Computed values

| crystal | space group | system | functional | calculated direct band gap [eV] |
|---|---|---|---|---|
| In2Ga2SSe3 | P3m1 | at 0.5 GPa | r2SCAN+D3(BJ) | 1.062 |
| Al2AsSb | P3m1 | - | LDA | 0.443 |